Simulation summary

gas-phase TiO(OH) fragmentation yielding TiO and OH
functional: CCSD(T)//ωB97X-D3(BJ)
remark: not checked against measurements; some of this molecule's thresholds have a large triples correction
bond dissociation energy at 0 K: 4.69 eV

SiO2(101) (α-cristobalite, 4.9 NH2/nm²), band of the symmetric N-H stretch of weakly hydrogen-bonded NH2 bonded to Si (the lower in wavenumber of 2 such; 4 modes per cell), 1.6 nm² cell
functional: rev-vdW-DF2
remark: such values missed their lab check in r2SCAN+rVV10; one of several forms of this termination
harmonic wavenumber (intensity-weighted mean): 3305 cm-1